DFT results

Q: What does DFT-PBEsol give for the band of the Si-O stretch of OH bonded to Si (mixed with the motion of the slab's own bonds; the higher in wavenumber of 2 such; one mode per cell) at the reacting site after the step Mg-O-H* + HfCl4 → Mg-O-HfCl3* + HCl (earlier: MgCp2 binds at O-H and loses Cp as CpH, then H2O replaces the grafted group's Cp with OH, releasing CpH) on α-cristobalite SiO2(101) with 4.9 single silanols per nm² (1.6 nm² cell) (remark: such values missed their lab check in r2SCAN+rVV10; the product may have lower forms)?
A: The harmonic frequency is 973 cm-1.